1. GeMgTe<sub>2</sub> in No. 166, V<sub>Ge</sub>: HSE06 (remark: further charges may be stable) transition level above valence band (0/-1) 0.00 eV, transition level below conduction band (0/-1) 0.63 eV, transition level above valence band (-1/-2) 0.00 eV, transition level below conduction band (-1/-2) 0.63 eV
2. AgCaSbTe<sub>3</sub> in No. 11, N<sub>Te</sub>, on the 2e position, fractional coordinates 0.58, 0.25, 0.34: DD-RSH-CAM transition level above valence band (0/-1) 0.00 eV, transition level below conduction band (0/-1) 1.23 eV
3. clinobarylite (BaBe<sub>2</sub>O<sub>7</sub>Si<sub>2</sub>): r2SCAN with HSE06 band edges (remark: only lower bounds) p type limit above valence band 1.48 eV, n type limit below conduction band 1.54 eV
4. BW<sub>2</sub> in No. 140, (001) face, terminated by half a plane of B over 2 W: r2SCAN outer atoms move out from slab middle (B) -0.47 Å
5. F<sub>7</sub>SnY in No. 14, H<sub>i</sub>: r2SCAN with HSE06 band edges transition level above valence band (+1/-1) 5.68 eV, transition level below conduction band (+1/-1) 1.99 eV
6. Bi<sub>2</sub>Ti<sub>3</sub> in No. 166, (01-12) face, terminated by Bi over Ti: r2SCAN outer atoms move out from slab middle (Bi) 0.08 Å
7. C<sub>2</sub>Ga<sub>2</sub>MnMo<sub>3</sub> in No. 156, (0001) face, terminated by Mn over C: r2SCAN work function 4.30 eV
8. monoclinic AlNbO<sub>4</sub> in No. 12, N<sub>O</sub>, Wyckoff position 4i (0.36, 0, 0.3), at the chemical potential limit that most favours the defect: r2SCAN with HSE06 band edges formation energy with Fermi level in mid gap 2.41 eV